adsorbed CH3CN on Ni–Si-terminated NiSi(010) (lattice constants ordered b < a < c)
functional: rev-vdW-DF2
zero-point energy change on adsorption: 0.04 eV
net Bader charge on the adsorbate: -1.30 e
work function change on adsorption (one adsorbate per 1.16 nm²): -0.23 eV
highest harmonic wavenumber of the adsorbate: 3030 cm-1

the gas-phase dissociative electron attachment e⁻ + MgBr(OH) → MgBr + OH⁻
functional: r²SCAN-D4//ωB97X-D3(BJ)
remark: not checked against measurements
thermochemical threshold energy at 0 K: 2.81 eV

atomic F adsorbed on bare C54-TiSi2(001), surface coverage 0.64 /nm²
functional: RPA@PBEsol//r²SCAN+rVV10
remark: not checked against measurements; the thin slab distorts; the surface is metastable, as it has a lower form
adsorption energy (negative if bound): -4.95 eV

bare (10-10) surface of AlN, etch step *AlCl + HCl(g) → *AlCl-Cl + H (on 1 N) (HCl splitting its H-Cl bond; once the site has reacted with 1 HCl), cell area 0.93 nm²
functional: r²SCAN+rVV10
remark: the saddle covers only a later part of the step
change in the cell's outward dipole (at the transition state, from the surface before the step): 0.02 e Å

Br2 precursor or reactant on an unpassivated cubic TaN (100) surface, distorted, coverage 0.65 per nm², reacted: split into 2 × Br (on Ta), 1 Br-Br bond opened
functional: r²SCAN+rVV10
remark: the thin slab distorts; the surface is metastable, as it has a lower form
nonlocal dispersion term of the adsorption energy: -0.32 eV

the gas-phase reaction YCp2(SMe) → YCp2 + SMe
functional: ωB97M-V//PBE0-D3(BJ)
remark: not checked against measurements
bond dissociation enthalpy at 298 K: 387.4 kJ/mol
Gibbs energy of reaction at 298 K and 1 bar: 338 kJ/mol
Gibbs energy of reaction at 500 K and 1 bar: 302 kJ/mol
Gibbs energy of reaction at 700 K and 1 bar: 266 kJ/mol

one Ru atom on defect-free freestanding single-layer 1H-TaS2, at the site with the largest binding energy
functional: rev-vdW-DF2
Bader charge of Ru: 0.00 e
Hirshfeld moment of Ru: 0.00 μB
net spin moment: 0 μB

Pb lattice-matched in-plane to an W(100) substrate
functional: rev-vdW-DF2
remark: the same calculation in r2SCAN+rVV10 missed its lab check on wetting
energy per atom to add monolayer 1 from the unstrained bulk metal (negative if it wets): -1.24 eV
energy per atom to add monolayer 2 from the unstrained bulk metal: 0.11 eV
change in surface energy from the first monolayer, against the bulk metal: -1.98 J/m²

unsupported 8-cation-layer (101) slab cleaved from ferroelectric o-HfO2 (Pca21), polar axis along c, under -3% biaxial strain, clean surfaces labeled by the as-cut polarization
functional: r²SCAN+rVV10
remark: not checked against measurements
energy of the equally strained crystal that it was cut from relative to the bulk monoclinic (P21/c) phase without strain: 128.6 meV per cation

interstitial F at the Σ5 (310)[001] symmetric tilt grain boundary in θ-CuAl2, most stable interstitial site, one solute atom per 0.91 nm²
functional: DFT (r2SCAN)
remark: not checked against measurements
segregation energy from an interstitial site in bulk CuAl2 (negative if bound): -0.11 eV

one Ga dopant at a first-layer Ir lattice site of the Ir(111) slab
functional: rev-vdW-DF2
height of Ga above the clean surface's top atoms: 0.23 Å
displacement of Ga from the lattice site: 0.23 Å
distance from Ga to the nearest Ir: 2.77 Å
Bader charge of Ga: 0.59 e
largest displacement of a host atom: 0.03 Å

2H-MoSe2 in P63/mmc, #194, N interstitial, atoms exchanged with reservoirs of the pure elements
functional: r²SCAN+rVV10 with HSE06 band edges
remark: a lower state may be missing; not checked against measurements
formation energy with Fermi level in mid gap: 2.48 eV
most stable charge with Fermi level in mid gap: -1 e